According to r²SCAN + SOC, p-type conduction in Zn4OF6 [P4_2/nmc] has a thermopower at 600 K for a doping level of 1e+18 cm⁻³ of 837 μV/K, a thermopower at 600 K for a doping level of 1e+19 cm⁻³ of 639 μV/K, a thermopower at 600 K for a doping level of 1e+20 cm⁻³ of 441 μV/K and a thermopower at 600 K for a doping level of 1e+21 cm⁻³ of 244 μV/K.
At the HSE06 + SOC level, p-type conduction in C2H6BaN8O4 [C2/c] (remark: The holes are so heavy that they may hop rather than move in bands, which the calculation assumes) shows a thermopower at 600 K for a doping level of 1e+18 cm⁻³ of 777 μV/K, a thermopower at 600 K for a doping level of 1e+19 cm⁻³ of 578 μV/K, a thermopower at 600 K for a doping level of 1e+20 cm⁻³ of 380 μV/K and a thermopower at 600 K for a doping level of 1e+21 cm⁻³ of 182 μV/K.
At the HSE06 + SOC level, p-type conduction in AlRhF6 [R-3] (remark: The holes are so heavy that they may hop rather than move in bands, which the calculation assumes) shows a thermopower at 600 K for a doping level of 1e+18 cm⁻³ of 866 μV/K, a thermopower at 600 K for a doping level of 1e+19 cm⁻³ of 668 μV/K, a thermopower at 600 K for a doping level of 1e+20 cm⁻³ of 469 μV/K and a thermopower at 600 K for a doping level of 1e+21 cm⁻³ of 268 μV/K.
According to HSE06 + SOC, electrons in CdZnSe2 [I-42d] has a thermopower at 600 K for a doping level of 1e+18 cm⁻³ of -320 μV/K, a thermopower at 600 K for a doping level of 1e+19 cm⁻³ of -143 μV/K and a thermopower at 600 K for a doping level of 1e+20 cm⁻³ of -43 μV/K.
At the HSE06 + SOC level, negative charge carriers (e⁻) in pyrochlore scandium disilicate shows a thermopower at 600 K for a doping level of 1e+18 cm⁻³ of -849 μV/K, a thermopower at 600 K for a doping level of 1e+19 cm⁻³ of -650 μV/K, a thermopower at 600 K for a doping level of 1e+20 cm⁻³ of -452 μV/K and a thermopower at 600 K for a doping level of 1e+21 cm⁻³ of -259 μV/K.
At the HSE06 + SOC level, p-type conduction in LiCuO [I4/mmm] shows a thermopower at 600 K for a doping level of 1e+18 cm⁻³ of 679 μV/K, a thermopower at 600 K for a doping level of 1e+19 cm⁻³ of 481 μV/K, a thermopower at 600 K for a doping level of 1e+20 cm⁻³ of 287 μV/K and a thermopower at 600 K for a doping level of 1e+21 cm⁻³ of 113 μV/K.
At the HSE06 + SOC level, electrons in Sr6YRh(BO3)6 [R-3] (remark: The electrons are so heavy that they may hop rather than move in bands, which the calculation assumes) shows a thermopower at 600 K for a doping level of 1e+18 cm⁻³ of -778 μV/K, a thermopower at 600 K for a doping level of 1e+19 cm⁻³ of -579 μV/K, a thermopower at 600 K for a doping level of 1e+20 cm⁻³ of -380 μV/K and a thermopower at 600 K for a doping level of 1e+21 cm⁻³ of -178 μV/K.
According to r²SCAN + SOC, negative charge carriers (e⁻) in Li2Ga2GeS6 [Fdd2] has a thermopower at 600 K for a doping level of 1e+18 cm⁻³ of -684 μV/K, a thermopower at 600 K for a doping level of 1e+19 cm⁻³ of -486 μV/K, a thermopower at 600 K for a doping level of 1e+20 cm⁻³ of -290 μV/K and a thermopower at 600 K for a doping level of 1e+21 cm⁻³ of -102 μV/K.
At the HSE06 + SOC level, negative charge carriers (e⁻) in silver hexafluorophosphate [Fm-3m] shows a thermopower at 600 K for a doping level of 1e+18 cm⁻³ of -525 μV/K, a thermopower at 600 K for a doping level of 1e+19 cm⁻³ of -328 μV/K and a thermopower at 600 K for a doping level of 1e+20 cm⁻³ of -147 μV/K.
According to r²SCAN + SOC, electrons in BiTeO4 [Cc] has a thermopower at 600 K for a doping level of 1e+18 cm⁻³ of -667 μV/K, a thermopower at 600 K for a doping level of 1e+19 cm⁻³ of -470 μV/K, a thermopower at 600 K for a doping level of 1e+20 cm⁻³ of -281 μV/K and a thermopower at 600 K for a doping level of 1e+21 cm⁻³ of -118 μV/K.
According to HSE06 + SOC, electrons in Cd2Sn2As3P [C2] has a thermopower at 600 K for a doping level of 1e+18 cm⁻³ of -204 μV/K and a thermopower at 600 K for a doping level of 1e+19 cm⁻³ of -78 μV/K.
According to HSE06 + SOC, p-type conduction in SrY2Si3O10 [P-1] (remark: The holes are so heavy that they may hop rather than move in bands, which the calculation assumes) has a thermopower at 600 K for a doping level of 1e+18 cm⁻³ of 778 μV/K, a thermopower at 600 K for a doping level of 1e+19 cm⁻³ of 580 μV/K, a thermopower at 600 K for a doping level of 1e+20 cm⁻³ of 382 μV/K and a thermopower at 600 K for a doping level of 1e+21 cm⁻³ of 186 μV/K.